{"formula": "reaction H2* → 2 H* on Si-terminated PtSi(011) (axes b < a < c) precovered with 12.7 Pt per nm²", "case": "A = 1.58 nm²", "xc": "rev-vdW-DF2", "remark": "the layer has a lower arrangement that the search missed; the surface itself rearranges; counts from the reactant's rearranged layer; the layer is metastable", "transition-state H–H bond length for the bond being broken [Å]": 1.12, "rigid-slab imaginary frequency at the first-order saddle point, given as a positive number [1/cm]": 665, "total net Bader charge of the adsorbed species in the TS geometry [e]": 0.08, "ZPVE correction to the forward barrier height [eV]": -0.05}
{"formula": "the reaction H2* + Cl* → HCl* + H* on Si-terminated HfSi(210) (axes b < c < a)", "xc": "rev-vdW-DF2", "remark": "freeing the products takes more than this barrier; a reactant or product has no intact minimum", "transition-state H–H bond length for the bond being broken [Å]": 1.56, "H-Cl bond length in the transition state (forming bond) [Å]": 1.34, "rigid-slab imaginary frequency at the first-order saddle point, given as a positive number [1/cm]": 206, "total net Bader charge of the adsorbed species in the TS geometry [e]": -0.58, "ZPVE correction to the forward barrier height [eV]": -0.06}